Calculated properties

rearranged configuration of clean monoclinic HfO₂(001) after HBr adsorption at 11.4 molecules/nm², reaction HBr(g) → HBr(surface, split or whole), lateral cell area of 1.05 nm² / r2SCAN+rVV10 (remark: not checked against measurements; a rebuilt layer, which a real surface needn't reach) / coverage-averaged reaction energy, 0 → this coverage -1.23 eV / mean energy change of the reaction on going from 8.5 nm⁻² to this coverage -0.56 eV